Relaxed structures from a DFT study of an adlayer of iPr-dad on Al-terminated NiAl(100)

They can include metastable forms and reference structures, such as a clean host or a free molecule. Learned potentials proposed many of the starting structures, and made any amorphous part.

A slab (Al72C8H16N2Ni54), relaxed in rev-vdW-DF2 with the first 72 atoms held:
152
Lattice="12.2214 0 0 0 12.2214 0 0 0 30" pbc="T T F"
Al 2.037 0 6
Al 6.111 0 6
Al 10.184 0 6
Al 0 2.037 6
Al 4.074 2.037 6
Al 8.148 2.037 6
Al 2.037 4.074 6
Al 6.111 4.074 6
Al 10.184 4.074 6
Al 0 6.111 6
Al 4.074 6.111 6
Al 8.148 6.111 6
Al 2.037 8.148 6
Al 6.111 8.148 6
Al 10.184 8.148 6
Al 0 10.184 6
Al 4.074 10.184 6
Al 8.148 10.184 6
Ni 0 0 7.44
Ni 4.074 0 7.44
Ni 8.148 0 7.44
Ni 2.037 2.037 7.44
Ni 6.111 2.037 7.44
Ni 10.184 2.037 7.44
Ni 0 4.074 7.44
Ni 4.074 4.074 7.44
Ni 8.148 4.074 7.44
Ni 2.037 6.111 7.44
Ni 6.111 6.111 7.44
Ni 10.184 6.111 7.44
Ni 0 8.148 7.44
Ni 4.074 8.148 7.44
Ni 8.148 8.148 7.44
Ni 2.037 10.184 7.44
Ni 6.111 10.184 7.44
Ni 10.184 10.184 7.44
Al 2.037 0 8.881
Al 6.111 0 8.881
Al 10.184 0 8.881
Al 0 2.037 8.881
Al 4.074 2.037 8.881
Al 8.148 2.037 8.881
Al 2.037 4.074 8.881
Al 6.111 4.074 8.881
Al 10.184 4.074 8.881
Al 0 6.111 8.881
Al 4.074 6.111 8.881
Al 8.148 6.111 8.881
Al 2.037 8.148 8.881
Al 6.111 8.148 8.881
Al 10.184 8.148 8.881
Al 0 10.184 8.881
Al 4.074 10.184 8.881
Al 8.148 10.184 8.881
Ni 0 0 10.321
Ni 4.074 0 10.321
Ni 8.148 0 10.321
Ni 2.037 2.037 10.321
Ni 6.111 2.037 10.321
Ni 10.184 2.037 10.321
Ni 0 4.074 10.321
Ni 4.074 4.074 10.321
Ni 8.148 4.074 10.321
Ni 2.037 6.111 10.321
Ni 6.111 6.111 10.321
Ni 10.184 6.111 10.321
Ni 0 8.148 10.321
Ni 4.074 8.148 10.321
Ni 8.148 8.148 10.321
Ni 2.037 10.184 10.321
Ni 6.111 10.184 10.321
Ni 10.184 10.184 10.321
Al 4.09 6.098 11.75
Al 2.053 0.006 11.779
Al 10.143 0.006 11.771
Al 4.061 2.007 11.811
Al 8.15 2.021 11.795
Al 0.005 2.078 11.767
Al 2.039 4.052 11.783
Al 6.11 4.066 11.759
Al 10.189 4.072 11.776
Al 0.003 6.109 11.777
Al 8.144 6.11 11.757
Al 2.042 8.148 11.759
Al 6.124 8.143 11.759
Al 10.19 8.165 11.777
Al 4.079 10.201 11.786
Al 8.145 10.194 11.792
Al 12.217 10.185 11.756
Al 6.095 12.217 11.81
Ni 12.182 0.058 13.102
Ni 4.11 4.079 13.191
Ni 8.119 4.088 13.18
Ni 2.067 6.115 13.19
Ni 10.177 6.144 13.214
Ni 4.117 8.105 13.169
Ni 8.143 8.117 13.206
Ni 2.027 10.188 13.208
Ni 6.113 2.032 13.256
Ni 10.217 2.015 13.308
Ni 0.007 4.093 13.312
Ni 6.119 6.104 13.281
Ni 0.024 8.148 13.273
Ni 6.1 10.16 13.252
Ni 10.201 10.221 13.282
Ni 2.006 1.974 13.367
Ni 8.149 12.216 13.372
Ni 3.972 12.201 13.453
Al 2.102 4.109 14.591
Al 6.119 4.058 14.641
Al 10.125 4.112 14.572
Al 0.016 6.135 14.628
Al 4.075 6.102 14.625
Al 8.164 6.105 14.631
Al 2.099 8.127 14.593
Al 6.117 8.14 14.636
Al 10.168 8.159 14.633
Al 4.045 10.095 14.632
Al 8.146 10.127 14.637
Al 0.017 10.165 14.569
Al 6.085 12.204 14.639
Al 0.01 2.113 14.688
Al 4.069 2.081 14.666
Al 8.162 2.08 14.65
Al 1.818 12.141 14.689
Al 10.246 12.208 14.676
N 0.515 11.297 16.116
C 11.425 11.926 16.501
N 12.012 2.059 16.646
H 0.032 4.112 16.772
H 2.073 10.131 16.818
H 10.841 11.206 17.091
C 11.437 0.994 17.152
C 1.229 10.677 17.288
H 12.133 8.932 17.356
C 12.118 3.283 17.489
H 2.42 0.243 17.677
H 2.044 3.005 17.745
H 9.959 3.54 17.685
C 0.396 9.644 18.045
H 10.859 1.099 18.082
C 1.819 11.722 18.227
C 10.866 3.586 18.309
C 1.153 3.214 18.357
H 10.947 4.606 18.713
H 1.054 9.066 18.712
H 11.84 10.11 18.669
H 1.029 0.036 18.777
H 1.306 4.177 18.867
H 2.472 11.237 18.968
H 1.062 2.427 19.122
H 10.742 2.905 19.165

A slab (Al72C8H16N2Ni54), relaxed in rev-vdW-DF2 with the first 72 atoms held:
152
Lattice="12.2214 0 0 0 12.2214 0 0 0 30" pbc="T T F"
Al 2.037 0 6
Al 6.111 0 6
Al 10.184 0 6
Al 0 2.037 6
Al 4.074 2.037 6
Al 8.148 2.037 6
Al 2.037 4.074 6
Al 6.111 4.074 6
Al 10.184 4.074 6
Al 0 6.111 6
Al 4.074 6.111 6
Al 8.148 6.111 6
Al 2.037 8.148 6
Al 6.111 8.148 6
Al 10.184 8.148 6
Al 0 10.184 6
Al 4.074 10.184 6
Al 8.148 10.184 6
Ni 0 0 7.44
Ni 4.074 0 7.44
Ni 8.148 0 7.44
Ni 2.037 2.037 7.44
Ni 6.111 2.037 7.44
Ni 10.184 2.037 7.44
Ni 0 4.074 7.44
Ni 4.074 4.074 7.44
Ni 8.148 4.074 7.44
Ni 2.037 6.111 7.44
Ni 6.111 6.111 7.44
Ni 10.184 6.111 7.44
Ni 0 8.148 7.44
Ni 4.074 8.148 7.44
Ni 8.148 8.148 7.44
Ni 2.037 10.184 7.44
Ni 6.111 10.184 7.44
Ni 10.184 10.184 7.44
Al 2.037 0 8.881
Al 6.111 0 8.881
Al 10.184 0 8.881
Al 0 2.037 8.881
Al 4.074 2.037 8.881
Al 8.148 2.037 8.881
Al 2.037 4.074 8.881
Al 6.111 4.074 8.881
Al 10.184 4.074 8.881
Al 0 6.111 8.881
Al 4.074 6.111 8.881
Al 8.148 6.111 8.881
Al 2.037 8.148 8.881
Al 6.111 8.148 8.881
Al 10.184 8.148 8.881
Al 0 10.184 8.881
Al 4.074 10.184 8.881
Al 8.148 10.184 8.881
Ni 0 0 10.321
Ni 4.074 0 10.321
Ni 8.148 0 10.321
Ni 2.037 2.037 10.321
Ni 6.111 2.037 10.321
Ni 10.184 2.037 10.321
Ni 0 4.074 10.321
Ni 4.074 4.074 10.321
Ni 8.148 4.074 10.321
Ni 2.037 6.111 10.321
Ni 6.111 6.111 10.321
Ni 10.184 6.111 10.321
Ni 0 8.148 10.321
Ni 4.074 8.148 10.321
Ni 8.148 8.148 10.321
Ni 2.037 10.184 10.321
Ni 6.111 10.184 10.321
Ni 10.184 10.184 10.321
Al 4.09 6.098 11.75
Al 2.053 0.006 11.779
Al 10.143 0.006 11.771
Al 4.061 2.007 11.811
Al 8.15 2.021 11.795
Al 0.005 2.078 11.767
Al 2.039 4.053 11.782
Al 6.11 4.066 11.759
Al 10.189 4.071 11.777
Al 0.003 6.109 11.777
Al 8.144 6.111 11.757
Al 2.042 8.148 11.758
Al 6.124 8.143 11.759
Al 10.19 8.165 11.778
Al 4.08 10.201 11.785
Al 8.146 10.194 11.792
Al 12.217 10.185 11.756
Al 6.096 12.217 11.81
Ni 12.182 0.058 13.102
Ni 4.111 4.079 13.192
Ni 8.119 4.088 13.178
Ni 2.067 6.115 13.19
Ni 10.177 6.143 13.215
Ni 4.116 8.105 13.169
Ni 8.143 8.117 13.207
Ni 2.028 10.188 13.207
Ni 6.114 2.032 13.256
Ni 10.218 2.015 13.309
Ni 0.006 4.093 13.312
Ni 6.119 6.104 13.281
Ni 0.024 8.148 13.273
Ni 6.1 10.161 13.251
Ni 10.202 10.222 13.282
Ni 2.007 1.974 13.366
Ni 8.151 12.217 13.374
Ni 3.973 12.2 13.451
Al 2.101 4.11 14.588
Al 6.12 4.058 14.641
Al 10.124 4.112 14.575
Al 0.016 6.136 14.629
Al 4.075 6.102 14.625
Al 8.164 6.104 14.631
Al 2.099 8.126 14.593
Al 6.117 8.14 14.635
Al 10.168 8.159 14.633
Al 4.046 10.095 14.632
Al 8.146 10.127 14.637
Al 0.018 10.165 14.569
Al 6.086 12.204 14.639
Al 0.012 2.113 14.687
Al 4.069 2.08 14.666
Al 8.162 2.081 14.651
Al 1.82 12.141 14.688
Al 10.248 12.208 14.677
N 0.518 11.298 16.115
C 11.428 11.927 16.501
N 12.018 2.059 16.647
H 0.024 4.113 16.77
H 2.076 10.131 16.816
H 10.844 11.208 17.092
C 11.443 0.995 17.153
C 1.233 10.677 17.286
H 12.136 8.933 17.357
C 12.131 3.282 17.488
H 2.427 0.242 17.674
H 2.064 3.019 17.7
H 9.975 3.525 17.73
C 0.401 9.645 18.045
H 10.866 1.101 18.084
C 1.824 11.723 18.224
C 1.185 3.222 18.33
C 10.894 3.575 18.335
H 10.978 4.595 18.739
H 1.059 9.067 18.711
H 11.845 10.112 18.67
H 1.035 0.039 18.773
H 1.342 4.186 18.837
H 2.476 11.237 18.966
H 1.115 2.434 19.096
H 10.793 2.892 19.192

A slab (Al72C8H16N2Ni54), relaxed in rev-vdW-DF2 with the first 72 atoms held:
152
Lattice="12.2214 0 0 0 12.2214 0 0 0 30" pbc="T T F"
Al 2.037 0 6
Al 6.111 0 6
Al 10.184 0 6
Al 0 2.037 6
Al 4.074 2.037 6
Al 8.148 2.037 6
Al 2.037 4.074 6
Al 6.111 4.074 6
Al 10.184 4.074 6
Al 0 6.111 6
Al 4.074 6.111 6
Al 8.148 6.111 6
Al 2.037 8.148 6
Al 6.111 8.148 6
Al 10.184 8.148 6
Al 0 10.184 6
Al 4.074 10.184 6
Al 8.148 10.184 6
Ni 0 0 7.44
Ni 4.074 0 7.44
Ni 8.148 0 7.44
Ni 2.037 2.037 7.44
Ni 6.111 2.037 7.44
Ni 10.184 2.037 7.44
Ni 0 4.074 7.44
Ni 4.074 4.074 7.44
Ni 8.148 4.074 7.44
Ni 2.037 6.111 7.44
Ni 6.111 6.111 7.44
Ni 10.184 6.111 7.44
Ni 0 8.148 7.44
Ni 4.074 8.148 7.44
Ni 8.148 8.148 7.44
Ni 2.037 10.184 7.44
Ni 6.111 10.184 7.44
Ni 10.184 10.184 7.44
Al 2.037 0 8.881
Al 6.111 0 8.881
Al 10.184 0 8.881
Al 0 2.037 8.881
Al 4.074 2.037 8.881
Al 8.148 2.037 8.881
Al 2.037 4.074 8.881
Al 6.111 4.074 8.881
Al 10.184 4.074 8.881
Al 0 6.111 8.881
Al 4.074 6.111 8.881
Al 8.148 6.111 8.881
Al 2.037 8.148 8.881
Al 6.111 8.148 8.881
Al 10.184 8.148 8.881
Al 0 10.184 8.881
Al 4.074 10.184 8.881
Al 8.148 10.184 8.881
Ni 0 0 10.321
Ni 4.074 0 10.321
Ni 8.148 0 10.321
Ni 2.037 2.037 10.321
Ni 6.111 2.037 10.321
Ni 10.184 2.037 10.321
Ni 0 4.074 10.321
Ni 4.074 4.074 10.321
Ni 8.148 4.074 10.321
Ni 2.037 6.111 10.321
Ni 6.111 6.111 10.321
Ni 10.184 6.111 10.321
Ni 0 8.148 10.321
Ni 4.074 8.148 10.321
Ni 8.148 8.148 10.321
Ni 2.037 10.184 10.321
Ni 6.111 10.184 10.321
Ni 10.184 10.184 10.321
Al 8.133 2.023 11.749
Al 2.033 0 11.775
Al 0.001 2.041 11.778
Al 4.079 2.035 11.756
Al 2.028 4.09 11.779
Al 6.099 4.066 11.756
Al 10.183 4.081 11.764
Al 0.002 6.108 11.764
Al 4.068 6.118 11.786
Al 8.147 6.128 11.78
Al 2.074 8.149 11.769
Al 6.131 8.144 11.807
Al 10.168 8.157 11.782
Al 4.071 10.172 11.79
Al 8.163 10.154 11.814
Al 12.212 10.221 11.767
Al 6.111 12.216 11.758
Al 10.182 12.199 11.782
Ni 0.032 8.192 13.11
Ni 4.106 0.02 13.188
Ni 8.11 0.003 13.189
Ni 10.162 2.042 13.183
Ni 2.055 2.069 13.215
Ni 4.078 4.044 13.196
Ni 8.101 4.021 13.172
Ni 6.102 6.083 13.233
Ni 10.205 6.137 13.242
Ni 6.104 10.187 13.242
Ni 12.207 0.02 13.302
Ni 6.106 2.027 13.285
Ni 12.207 4.087 13.291
Ni 2.004 6.136 13.287
Ni 2.001 10.164 13.281
Ni 4.087 8.137 13.359
Ni 10.213 10.129 13.384
Ni 8.273 8.137 13.465
Al 2.091 0.033 14.571
Al 10.12 0.043 14.594
Al 4.06 2.035 14.635
Al 8.154 2.026 14.63
Al 12.213 2.057 14.625
Al 2.062 4.08 14.644
Al 6.098 4.066 14.637
Al 10.125 4.052 14.582
Al 8.154 6.018 14.575
Al 4.072 6.051 14.633
Al 12.198 6.094 14.63
Al 1.996 8.143 14.645
Al 6.145 8.135 14.632
Al 4.055 10.223 14.641
Al 6.104 12.202 14.645
Al 10.425 8.086 14.721
Al 8.14 10.233 14.674
Al 0.003 10.266 14.68
N 11.761 7.273 16.187
C 0.897 7.891 16.457
N 0.237 10.213 16.635
H 11.994 0.002 16.823
H 9.215 6.083 17.026
H 1.495 7.174 17.042
C 0.875 9.177 17.127
H 11.31 4.67 17.287
H 9.291 7.854 17.283
C 11.209 6.829 17.533
C 0.017 11.393 17.511
C 9.689 6.882 17.62
H 2.135 11.89 17.672
H 10.142 10.869 17.785
H 0.609 5.389 17.872
C 11.733 5.453 17.94
H 1.45 9.3 18.056
H 11.587 7.571 18.258
C 1.246 11.808 18.318
C 11.017 11.138 18.395
H 9.376 6.739 18.666
H 1.06 0.574 18.765
H 11.443 5.221 18.976
H 10.769 12.043 18.97
H 11.216 10.318 19.104
H 1.469 11.113 19.141

A slab (Al72C8H16N2Ni54), relaxed in rev-vdW-DF2 with the first 72 atoms held:
152
Lattice="12.2214 0 0 0 12.2214 0 0 0 30" pbc="T T F"
Al 2.037 0 6
Al 6.111 0 6
Al 10.184 0 6
Al 0 2.037 6
Al 4.074 2.037 6
Al 8.148 2.037 6
Al 2.037 4.074 6
Al 6.111 4.074 6
Al 10.184 4.074 6
Al 0 6.111 6
Al 4.074 6.111 6
Al 8.148 6.111 6
Al 2.037 8.148 6
Al 6.111 8.148 6
Al 10.184 8.148 6
Al 0 10.184 6
Al 4.074 10.184 6
Al 8.148 10.184 6
Ni 0 0 7.44
Ni 4.074 0 7.44
Ni 8.148 0 7.44
Ni 2.037 2.037 7.44
Ni 6.111 2.037 7.44
Ni 10.184 2.037 7.44
Ni 0 4.074 7.44
Ni 4.074 4.074 7.44
Ni 8.148 4.074 7.44
Ni 2.037 6.111 7.44
Ni 6.111 6.111 7.44
Ni 10.184 6.111 7.44
Ni 0 8.148 7.44
Ni 4.074 8.148 7.44
Ni 8.148 8.148 7.44
Ni 2.037 10.184 7.44
Ni 6.111 10.184 7.44
Ni 10.184 10.184 7.44
Al 2.037 0 8.881
Al 6.111 0 8.881
Al 10.184 0 8.881
Al 0 2.037 8.881
Al 4.074 2.037 8.881
Al 8.148 2.037 8.881
Al 2.037 4.074 8.881
Al 6.111 4.074 8.881
Al 10.184 4.074 8.881
Al 0 6.111 8.881
Al 4.074 6.111 8.881
Al 8.148 6.111 8.881
Al 2.037 8.148 8.881
Al 6.111 8.148 8.881
Al 10.184 8.148 8.881
Al 0 10.184 8.881
Al 4.074 10.184 8.881
Al 8.148 10.184 8.881
Ni 0 0 10.321
Ni 4.074 0 10.321
Ni 8.148 0 10.321
Ni 2.037 2.037 10.321
Ni 6.111 2.037 10.321
Ni 10.184 2.037 10.321
Ni 0 4.074 10.321
Ni 4.074 4.074 10.321
Ni 8.148 4.074 10.321
Ni 2.037 6.111 10.321
Ni 6.111 6.111 10.321
Ni 10.184 6.111 10.321
Ni 0 8.148 10.321
Ni 4.074 8.148 10.321
Ni 8.148 8.148 10.321
Ni 2.037 10.184 10.321
Ni 6.111 10.184 10.321
Ni 10.184 10.184 10.321
Al 4.088 2.022 11.749
Al 10.188 0.02 11.807
Al 12.205 2.036 11.78
Al 8.178 2.051 11.814
Al 2.03 4.072 11.764
Al 6.133 4.071 11.781
Al 10.176 4.057 11.782
Al 0.003 6.112 11.764
Al 4.07 6.112 11.778
Al 8.112 6.101 11.767
Al 2.021 8.14 11.779
Al 6.111 8.143 11.776
Al 10.183 8.185 11.77
Al 4.075 10.19 11.756
Al 8.16 10.181 11.791
Al 12.213 10.178 11.786
Al 2.045 12.21 11.757
Al 6.115 12.22 11.758
Ni 10.141 6.142 13.11
Ni 2.089 1.992 13.173
Ni 6.108 1.998 13.188
Ni 4.07 4.052 13.182
Ni 12.197 4.094 13.243
Ni 4.042 8.166 13.214
Ni 2.066 10.189 13.196
Ni 6.09 10.214 13.19
Ni 0.027 12.212 13.232
Ni 8.144 12.213 13.242
Ni 2.025 6.098 13.29
Ni 6.092 6.096 13.302
Ni 8.167 8.111 13.282
Ni 12.195 8.115 13.288
Ni 4.083 12.217 13.286
Ni 8.205 4.101 13.383
Ni 10.194 10.197 13.36
Ni 10.195 2.161 13.465
Al 10.197 0.034 14.632
Al 0.093 2.042 14.574
Al 4.086 2.044 14.63
Al 2.061 4.016 14.581
Al 6.069 4.007 14.59
Al 0.018 6.088 14.629
Al 4.054 6.104 14.625
Al 10.187 8.105 14.646
Al 2.03 8.174 14.643
Al 6.078 8.199 14.576
Al 0.059 10.182 14.633
Al 4.075 10.171 14.635
Al 8.108 10.165 14.642
Al 2.043 12.209 14.637
Al 6.129 12.214 14.644
Al 8.099 2.029 14.674
Al 10.249 4.314 14.722
Al 8.069 6.111 14.678
N 11.063 5.654 16.187
C 10.438 7.009 16.458
N 8.123 6.331 16.635
H 6.12 5.832 16.824
H 0.07 3.125 17.024
H 11.151 7.61 17.045
C 9.153 6.973 17.131
H 10.519 3.174 17.28
H 1.451 5.239 17.287
C 11.515 5.107 17.533
C 6.949 6.08 17.511
C 11.485 3.586 17.618
H 6.413 8.186 17.703
H 7.51 3.989 17.754
C 0.662 5.65 17.941
H 0.711 6.747 17.877
H 9.028 7.535 18.067
H 10.767 5.473 18.258
C 6.517 7.29 18.337
C 7.228 4.851 18.378
H 11.632 3.273 18.664
H 5.537 7.08 18.789
H 6.33 4.579 18.952
H 0.898 5.36 18.977
H 8.047 5.054 19.087
H 7.215 7.516 19.157

A slab (Al72C8H16N2Ni54), relaxed in rev-vdW-DF2 with the first 72 atoms held:
152
Lattice="12.2214 0 0 0 12.2214 0 0 0 30" pbc="T T F"
Al 2.037 0 6
Al 6.111 0 6
Al 10.184 0 6
Al 0 2.037 6
Al 4.074 2.037 6
Al 8.148 2.037 6
Al 2.037 4.074 6
Al 6.111 4.074 6
Al 10.184 4.074 6
Al 0 6.111 6
Al 4.074 6.111 6
Al 8.148 6.111 6
Al 2.037 8.148 6
Al 6.111 8.148 6
Al 10.184 8.148 6
Al 0 10.184 6
Al 4.074 10.184 6
Al 8.148 10.184 6
Ni 0 0 7.44
Ni 4.074 0 7.44
Ni 8.148 0 7.44
Ni 2.037 2.037 7.44
Ni 6.111 2.037 7.44
Ni 10.184 2.037 7.44
Ni 0 4.074 7.44
Ni 4.074 4.074 7.44
Ni 8.148 4.074 7.44
Ni 2.037 6.111 7.44
Ni 6.111 6.111 7.44
Ni 10.184 6.111 7.44
Ni 0 8.148 7.44
Ni 4.074 8.148 7.44
Ni 8.148 8.148 7.44
Ni 2.037 10.184 7.44
Ni 6.111 10.184 7.44
Ni 10.184 10.184 7.44
Al 2.037 0 8.881
Al 6.111 0 8.881
Al 10.184 0 8.881
Al 0 2.037 8.881
Al 4.074 2.037 8.881
Al 8.148 2.037 8.881
Al 2.037 4.074 8.881
Al 6.111 4.074 8.881
Al 10.184 4.074 8.881
Al 0 6.111 8.881
Al 4.074 6.111 8.881
Al 8.148 6.111 8.881
Al 2.037 8.148 8.881
Al 6.111 8.148 8.881
Al 10.184 8.148 8.881
Al 0 10.184 8.881
Al 4.074 10.184 8.881
Al 8.148 10.184 8.881
Ni 0 0 10.321
Ni 4.074 0 10.321
Ni 8.148 0 10.321
Ni 2.037 2.037 10.321
Ni 6.111 2.037 10.321
Ni 10.184 2.037 10.321
Ni 0 4.074 10.321
Ni 4.074 4.074 10.321
Ni 8.148 4.074 10.321
Ni 2.037 6.111 10.321
Ni 6.111 6.111 10.321
Ni 10.184 6.111 10.321
Ni 0 8.148 10.321
Ni 4.074 8.148 10.321
Ni 8.148 8.148 10.321
Ni 2.037 10.184 10.321
Ni 6.111 10.184 10.321
Ni 10.184 10.184 10.321
Al 4.09 6.095 11.75
Al 12.217 10.195 11.749
Al 2.05 0.012 11.783
Al 10.144 0.009 11.772
Al 4.053 2.006 11.816
Al 8.159 2.021 11.798
Al 0.008 2.084 11.784
Al 2.037 4.051 11.779
Al 6.11 4.066 11.755
Al 10.191 4.07 11.776
Al 0.001 6.104 11.778
Al 8.148 6.107 11.758
Al 2.047 8.148 11.755
Al 6.124 8.143 11.757
Al 10.187 8.16 11.777
Al 4.079 10.2 11.785
Al 8.144 10.193 11.791
Al 6.094 12.215 11.809
Ni 12.181 0.062 13.109
Ni 6.12 2.038 13.239
Ni 4.122 4.076 13.204
Ni 8.109 4.086 13.185
Ni 2.071 6.119 13.194
Ni 10.175 6.141 13.237
Ni 4.119 8.101 13.166
Ni 8.141 8.112 13.2
Ni 0.027 8.168 13.226
Ni 2.025 10.189 13.205
Ni 10.239 2.009 13.338
Ni 6.119 6.099 13.266
Ni 6.097 10.157 13.257
Ni 10.206 10.218 13.272
Ni 1.988 1.964 13.414
Ni 0.002 4.101 13.357
Ni 3.964 12.189 13.448
Ni 8.146 12.209 13.371
Al 2.108 4.107 14.547
Al 10.112 4.103 14.547
Al 4.083 6.107 14.629
Al 8.153 6.11 14.636
Al 0.022 6.179 14.61
Al 2.096 8.128 14.595
Al 6.118 8.133 14.637
Al 10.172 8.161 14.638
Al 4.043 10.087 14.632
Al 8.148 10.118 14.632
Al 0.017 10.151 14.563
Al 6.08 12.206 14.634
Al 4.084 2.065 14.66
Al 8.156 2.068 14.651
Al 6.122 4.056 14.653
Al 1.809 12.135 14.697
Al 10.243 12.201 14.668
Al 0.007 2.144 14.78
N 0.511 11.274 16.112
C 11.404 11.875 16.481
N 12.022 2.002 16.77
H 2.073 10.126 16.831
H 1.396 4.402 16.985
H 11.084 4.751 16.979
H 10.81 11.133 17.035
C 11.409 0.909 17.18
C 1.231 10.682 17.294
H 12.141 8.938 17.411
H 2.431 0.255 17.63
H 2.101 2.97 17.791
C 12.139 3.043 17.844
H 10.018 3.563 17.787
C 1.288 3.709 17.838
C 11 4.058 17.832
H 10.825 0.972 18.115
C 0.405 9.668 18.081
C 1.832 11.75 18.205
H 11.037 4.67 18.747
H 11.85 10.148 18.697
H 1.052 0.08 18.753
H 12.069 2.482 18.793
H 1.411 4.311 18.751
H 1.067 9.108 18.759
H 2.493 11.279 18.948

A slab (Al72C16H32N4Ni54), relaxed in rev-vdW-DF2 with the first 72 atoms held:
178
Lattice="12.2214 0 0 0 12.2214 0 0 0 30" pbc="T T F"
Al 2.037 0 6
Al 6.111 0 6
Al 10.184 0 6
Al 0 2.037 6
Al 4.074 2.037 6
Al 8.148 2.037 6
Al 2.037 4.074 6
Al 6.111 4.074 6
Al 10.184 4.074 6
Al 0 6.111 6
Al 4.074 6.111 6
Al 8.148 6.111 6
Al 2.037 8.148 6
Al 6.111 8.148 6
Al 10.184 8.148 6
Al 0 10.184 6
Al 4.074 10.184 6
Al 8.148 10.184 6
Ni 0 0 7.44
Ni 4.074 0 7.44
Ni 8.148 0 7.44
Ni 2.037 2.037 7.44
Ni 6.111 2.037 7.44
Ni 10.184 2.037 7.44
Ni 0 4.074 7.44
Ni 4.074 4.074 7.44
Ni 8.148 4.074 7.44
Ni 2.037 6.111 7.44
Ni 6.111 6.111 7.44
Ni 10.184 6.111 7.44
Ni 0 8.148 7.44
Ni 4.074 8.148 7.44
Ni 8.148 8.148 7.44
Ni 2.037 10.184 7.44
Ni 6.111 10.184 7.44
Ni 10.184 10.184 7.44
Al 2.037 0 8.881
Al 6.111 0 8.881
Al 10.184 0 8.881
Al 0 2.037 8.881
Al 4.074 2.037 8.881
Al 8.148 2.037 8.881
Al 2.037 4.074 8.881
Al 6.111 4.074 8.881
Al 10.184 4.074 8.881
Al 0 6.111 8.881
Al 4.074 6.111 8.881
Al 8.148 6.111 8.881
Al 2.037 8.148 8.881
Al 6.111 8.148 8.881
Al 10.184 8.148 8.881
Al 0 10.184 8.881
Al 4.074 10.184 8.881
Al 8.148 10.184 8.881
Ni 0 0 10.321
Ni 4.074 0 10.321
Ni 8.148 0 10.321
Ni 2.037 2.037 10.321
Ni 6.111 2.037 10.321
Ni 10.184 2.037 10.321
Ni 0 4.074 10.321
Ni 4.074 4.074 10.321
Ni 8.148 4.074 10.321
Ni 2.037 6.111 10.321
Ni 6.111 6.111 10.321
Ni 10.184 6.111 10.321
Ni 0 8.148 10.321
Ni 4.074 8.148 10.321
Ni 8.148 8.148 10.321
Ni 2.037 10.184 10.321
Ni 6.111 10.184 10.321
Ni 10.184 10.184 10.321
Al 2.039 8.152 11.743
Al 0.009 10.188 11.742
Al 2.043 0.007 11.782
Al 10.161 0.016 11.766
Al 4.03 2.018 11.79
Al 8.156 2.029 11.785
Al 12.21 2.082 11.79
Al 2.039 4.049 11.793
Al 6.115 4.104 11.752
Al 10.174 4.058 11.804
Al 0 6.103 11.761
Al 4.09 6.09 11.755
Al 8.148 6.082 11.769
Al 6.126 8.143 11.758
Al 10.204 8.162 11.758
Al 4.087 10.204 11.778
Al 8.155 10.184 11.768
Al 6.099 12.216 11.782
Ni 12.18 0.058 13.114
Ni 6.071 2.089 13.123
Ni 2.032 6.128 13.131
Ni 4.106 8.135 13.136
Ni 8.169 8.124 13.146
Ni 10.212 6.147 13.166
Ni 2.04 10.168 13.193
Ni 10.247 10.2 13.24
Ni 4.139 4.037 13.275
Ni 8.088 4.007 13.319
Ni 0 4.096 13.333
Ni 6.122 6.121 13.309
Ni 0.024 8.155 13.267
Ni 6.127 10.168 13.277
Ni 8.163 12.196 13.267
Ni 2.012 1.982 13.403
Ni 10.132 2.018 13.406
Ni 4.016 12.209 13.392
Al 2.106 4.133 14.593
Al 10.123 4.135 14.611
Al 0.02 6.145 14.639
Al 4.022 6.139 14.559
Al 8.215 6.147 14.586
Al 2.103 8.12 14.588
Al 10.173 8.148 14.629
Al 6.132 8.155 14.63
Al 4.045 10.117 14.631
Al 8.205 10.117 14.595
Al 0.032 10.169 14.557
Al 6.116 12.199 14.575
Al 7.967 1.95 14.693
Al 4.101 2.019 14.692
Al 12.216 2.094 14.69
Al 6.127 4.137 14.686
Al 1.855 12.125 14.679
Al 10.226 12.178 14.679
N 6.601 1.097 16.131
N 0.517 11.267 16.12
C 5.302 1.74 16.521
C 11.44 11.914 16.524
N 5.903 4.096 16.645
N 12.08 2.031 16.656
H 0.271 4.054 16.778
H 6.128 6.151 16.768
H 2.049 10.052 16.791
H 8.145 12.138 16.832
H 4.709 1.031 17.118
H 10.854 11.201 17.121
C 11.499 0.976 17.182
C 5.314 3.035 17.151
C 7.293 0.454 17.299
C 1.228 10.621 17.275
H 5.982 10.923 17.317
H 12.08 8.918 17.365
C 0.07 3.239 17.496
C 5.997 5.321 17.485
H 2.474 0.149 17.644
H 8.456 2.241 17.74
H 2.179 2.774 17.741
H 10.186 3.747 17.67
H 8.146 5.084 17.731
H 3.839 5.567 17.678
C 0.381 9.609 18.047
C 6.451 11.625 18.026
H 10.963 1.092 18.138
H 4.717 3.156 18.068
C 1.869 11.641 18.21
C 7.858 1.484 18.271
C 11.073 3.653 18.317
C 4.744 5.619 18.305
C 1.319 3.073 18.362
C 7.255 5.263 18.352
H 5.661 12.08 18.644
H 4.82 6.641 18.703
H 1.036 9.005 18.694
H 11.855 10.096 18.692
H 7.098 11.037 18.695
H 7.053 2.004 18.814
H 11.264 4.639 18.767
H 1.109 12.196 18.782
H 1.563 4.029 18.851
H 7.392 6.221 18.877
H 2.53 11.132 18.93
H 8.5 0.992 19.019
H 1.167 2.311 19.142
H 10.846 2.953 19.136
H 7.182 4.46 19.103
H 4.623 4.94 19.165
